Computed values

| crystal | space group | case | method | remark | result |
|---|---|---|---|---|---|
| β-silicon nitride | P6_3/m, #176 | defect pair of a silicon vacancy and carbon replacing silicon, charge 0, spin 1, about C1 symmetry, nucleus: C with 3 N at 1.28 to 1.43 Å, part of the defect, 3.46 Å from the atom with the most spin | HSE06 | the ground state is unsure | carbon-13 contact hyperfine coupling -1.12 MHz; axial component b of the carbon-13 hyperfine tensor (A∥ = a + 2b) 0.26 MHz; spin density integrated over the atom's Voronoi cell 0.000 electrons; integrated p spin density inside the atomic PAW sphere -0.002 electrons |
| monoclinic HfO2(001)/amorphous SiO2 stack | - | Si atom (bonded to 1 H at 1.55 Å and 3 O at 1.60 to 1.63 Å; bonded to the added H; 0.8 Å into the amorphous SiO2 from the interface) at an O vacancy with added 2 H (charge +2; 0.1 Å into the monoclinic HfO2 from the interface) in a stack | PBEsol ΔSCF on HSE06 geometries | atoms' shifts narrowly missed their lab check; one small model of the interface; the frozen core made Si's shifts 12% too large in test molecules | defect-induced shift in the Si 2p binding energy of the same atom 0.69 eV; ΔE_B^initial(Si 2p) vs. the same atom without the defect 0.83 eV; Si 2p chemical shift due to final-state effects, relative to the same atom in the defect-free system -0.14 eV |